Calculations on the (Sc_Si + V_C) complex in 4H-carborundum (4H polytype, charge 0, spin 1/2, on the hexagonal site of C and the quasi-cubic site of Si, about Cs symmetry, nucleus: Si with 4 C at 1.88 to 1.91 Å, 3.0 Å from the atom with the most spin) with PBEsol on HSE06 geometries (remark: the isotropic part lacks core polarization) yield a ²⁹Si isotropic hf coupling (A_xx + A_yy + A_zz)/3 of -27.7 MHz and an axial component b of the ²⁹Si hyperfine tensor (A∥ = a + 2b) of -3.01 MHz.